First-principles data

indium gallium zinc oxide (space group No. 10), substitutional Ti impurity at the Ga site (Ti_{Ga}), chemically ordered cations, lowest-energy relaxed structure in each charge state | DD-r²SCAN (remark: not checked against measurements) | charge-state +1 relaxation volume, Fermi level pinned to the valence band edge 4.1 Å³ | V_rel (q = +1, EF = CBM) 7.8 Å³ | linear strain dependence of the formation energy under in-plane biaxial tension on (001), defect charge +1, Fermi level pinned at the valence band edge 72 meV/% | linear coefficient of E_f(ε) for uniaxial stress in the [100] direction, ε > 0 in tension, charge state +1, εF at the VBM 17 meV/%
O vacancy decorated with 2 H atoms near the amorphous Al2O3/amorphous InGaZn4O7 interface, 6.4 Å into the a-InGaZn4O7 from interface 1 | DFT (r2SCAN) (remark: one site in one model; not checked against measurements) | binding energy of 2 H relative to free atoms (positive = bound), in charge state +1 before and after 5.10 eV | binding energy of 2 H relative to free atoms (positive = bound), in charge state 0 before and after 5.04 eV
a-SiO2 (4.1 OH/nm²), etch step (*O)3SiCl + Cl2(g) → (*O)2SiCl2 + *OCl (Cl2 breaking the Si-O back bond), reaction site: Si, initial bonds to O: 1.61, 1.63 and 1.64 Å, to Cl: 2.01 Å, bond broken: 1.64 Å, cell area: 1.45 nm² | HSE06-D3(BJ)//r²SCAN+rVV10 with a ωB97M-V cluster correction (remark: r2SCAN+rVV10 missed its lab check on barriers; a lower path may exist; one patch of a glass that a learned potential made; one site of one small amorphous model; the surface is metastable, as it has a lower form) | activation barrier relative to the adsorbed reactants 3.53 eV | ΔETS vs. isolated reactants 3.05 eV | back-reaction barrier 2.69 eV | overall barrier height (largest energy of any state relative to any preceding state) 3.53 eV
amorphous indium gallium oxide (In:Ga = 1:2 in atomic ratio) with interstitial hydrogen, average over samples | hybrid DFT (HSE06) (remark: a learned potential made the glass; the activation energy is too high, to judge by measurements) | percolation threshold energy for long-range hopping above the most stable site, charge state +1 1.41 eV
clean TiN(100) versus NH2/NH-terminated amorphous Si3N4 (4.3 and 4.3 nm⁻², respectively), initial uptake of tricarbonyl(2,3-dimethylbutadiene)ruthenium after the inhibitor ethanol (100 Pa; a full layer wherever it stays), precursor gas at 10 Pa | transition-state theory on optB88-vdW//r²SCAN+rVV10 (no better than guessing on published processes) (remark: r2SCAN+rVV10 missed its lab check on sticking probabilities; first steps on ideal surfaces, not a film's selectivity; one patch of a glass that a learned potential made; the limits are for a further step that takes 1 s or no time; the slab has a lower form; this approach missed its lab check on selectivity; uptake on Si3N4 is rough; uptake on TiN(100) is rough) | lower limit of log10 of the uptake rate on TiN(100) over that on Si3N4 at 150 °C -15.3 | lower limit of log10 of the uptake rate on TiN(100) over that on Si3N4 at 250 °C -15.4 | lower limit of log10 of the uptake rate on TiN(100) over that on Si3N4 at 350 °C -15.5 | upper end of the estimated range of log10 of the TiN(100)-to-Si3N4 uptake rate ratio at 150 °C -9.6 | upper end of the estimated range of log10 of the TiN(100)-to-Si3N4 uptake rate ratio at 250 °C -8.2 | upper end of the estimated range of log10 of the TiN(100)-to-Si3N4 uptake rate ratio at 350 °C -7.3
gaseous SiEtF2, name: ethyldifluorosilicon | B2GP-PLYP-D3(BJ)//ωB97X-D3(BJ) | EA (adiabatic) 1.52 eV
a-Al2O3 (7.2 OH/nm²), F atom (bonded to Ta, and to Al of the surface) of intact adsorbed TaF5, adsorbed at a surface density of 0.90 × 10¹⁴ per cm² | HSE06 ΔSCF on r²SCAN+rVV10 geometries (remark: its lab check passed, but had no case like this; one small patch, and a learned potential made the glass; the surface is metastable, as it has a lower form; a bond of the surface opens) | F 1s XPS binding energy referred to the vacuum level of the surface before adsorption and calibrated to a single measured peak 690.19 eV
free-standing rutile (P42/mnm) SnO2(001) slab with 3 cation layers, adsorbate-free | r²SCAN+rVV10 (remark: not checked against measurements) | ⟨M–O⟩ bond length of 2-coordinated surface O atoms 2.07 Å | mean Bader charge of 2-coordinate oxygen at the surface -1.15 e
TiO2:In (rutile, 2 In_Ti + 1 V_O in 8 f.u.), lowest-energy ordering found, stress-free Imm2 structure, ideal rutile setting with a ≤ b | DFT-LDA (remark: not checked against measurements; undoped rutile TiO2 comes out much too soft; includes local shifts around the defects) | average a-axis polar displacement of titanium atoms 0.062 Å | mean Ti polar displacement along the b axis 0.062 Å | mean Ti polar displacement along the c axis 0.000 Å | ionic polarization P_ion (nominal charges) 9.4 μC/cm²
elemental silicon, substitutional Zn atom (Zn_{Si}), charge -1, spin 1/2, about Cs symmetry, nucleus: Si with 4 Si at 2.35 to 2.36 Å, 3.8 Å from the atom with the most spin | r²SCAN on HSE06 geometries | site spin magnetisation (Voronoi-cell integration) 0.029 electrons
bare Mo(110), reaction Hthd → thd* + H* (by O-H scission; Hthd = 2,2,6,6-tetramethyl-3,5-heptanedione (enol)), 1.54 nm² cell | r²SCAN+rVV10 (remark: this method missed its lab check on barriers) | activation energy from the adsorbed state 0.60 eV | saddle-point energy relative to the isolated reactants -2.55 eV
a-In–Ga–Zn–O with cation ratio In:Ga:Zn = 2:1:3, O atom (bonded to 3 In and 1 Zn; 2.67 Å from the defect) at an O vacancy (charge +2; the missing O was bonded to 1 In and 2 Zn; nearest metals Zn at 2.2 Å, Zn at 2.3 Å, In at 2.4 Å, Zn at 3.1 Å and In at 3.1 Å) | HSE06 on r²SCAN geometries (remark: such values missed their lab check; a learned potential made the glass) | ¹⁷O quadrupole coupling constant (C_Q) 4.69 MHz
organosilicate glass (SiCOH) with CH3/Si = 1/3 (Si30C10O55H30 model), reaction Si-O + H2O → Si-OH + H-O of one molecule with one Si-O bond, for cleavage of one 1.62 Å bond selected for a low transition-state energy, where the attacked Si has 4 O neighbors and the departing O has 2 Si neighbors, with an Si–O–Si angle of 122° | PBE0-D3(BJ) on r²SCAN+rVV10 geometries (remark: not checked against measurements; the glass is a bond-switching model) | energy of the unreacted molecule adjacent to the bond vs. the isolated molecule and guest-free glass -0.38 eV
S interstitial within a freestanding 1T-PtS2 monolayer | r²SCAN+rVV10 + spin-orbit coupling (remark: the same atoms are lower as another defect; such values missed their lab check) | (2+/+) CTL above the VBM -0.65 eV | (2+/+) CTL below the CBM 2.66 eV | CTL (+2/+1) w.r.t. vacuum -7.25 eV | (+/0) CTL above the VBM 0.36 eV | (+/0) CTL below the CBM 1.65 eV | CTL (+1/0) w.r.t. vacuum -6.24 eV
gas-phase reaction Zr(N(CH3)2)4 + cyclo[OSiH2OSiH2] → Zr(OSiH2OSiH2N(CH3)2)(N(CH3)2)3, second reactant: a molecular model of a siloxane ring of two Si; surface modeled: silica | PW6B95-D3(BJ)//ωB97X-D3(BJ) (remark: not checked against measurements) | singlet TS enthalpy at 298 K with respect to the isolated reactants (step 2 of 2) -129.0 kJ/mol
osmium (space group No. 194), substitutional Mo atom (Mo_{Os}) | DFT (r2SCAN) (remark: not checked against measurements) | E_sol(Mo) vs. bulk Mo -0.34 eV